- MoPt2 (Immm), -2% uniaxial strain along [010]: HSE06 (remark: without LO-TO splitting) highest zone-center phonon 190 cm⁻¹
- ilmenite-type ZnMnO3: r2SCAN (remark: without LO-TO splitting) highest zone-center phonon 688 cm⁻¹
- tetragonal HfS (I41md, No. 109): LDA (remark: without LO-TO splitting) highest zone-center phonon 376 cm⁻¹
- monoclinic Na2LaBiS4 (P2/m, No. 10), +1% uniaxial deformation along [100]: PBEsol (remark: without LO-TO splitting) highest zone-center phonon 257 cm⁻¹